Simulation summary

With r2SCAN meta-GGA, we obtain for Sr3Pd4Al2 (C2/m, #12) an electrons per atom (filled shells, Pd 4d) of 9.5, a band centre from the Fermi level (filled shells, Pd 4d) of -3.18 eV, an electrons per atom (filled shells, Al 3p) of 2.4 and a band centre from the Fermi level (filled shells, Al 3p) of -2.53 eV.
With r2SCAN meta-GGA, we obtain for Zr3Pd2ZnAl3 (P-62m, #189) a plasma frequency of 3.12 eV, a rms Fermi velocity of 3.41 ×10⁵ m/s, a resistivity times mean free path of 18.1 ×10⁻¹⁶ Ω m², a lowest plasma frequency of 2.81 eV, a highest plasma frequency of 3.67 eV and a resistivity times mean free path along best axis of 14.0 ×10⁻¹⁶ Ω m².
Calculations on ScZr3Sn2C2 (P3m1, #156) with r2SCAN meta-GGA yield an absorption of a small sphere in water (400 to 700 nm) of 15 μm²/μm³ and an absorption of a small sphere in water (700 to 1350 nm) of 6.1 μm²/μm³.
Calculations on KV(HPO3)2 (Cmc2_1, #36) with r2SCAN+U shifted to the HSE06 gap yield an onset of direct absorption at 1 per μm of 3.27 eV, a calculated onset above band gap of 0.32 eV, an onset of direct absorption at 10 per μm of 5.18 eV, a direct absorption at 589 nm of 0.00 per μm and an efficiency of an ideal solar cell 0.5 μm thick by direct absorption of 2.5 %.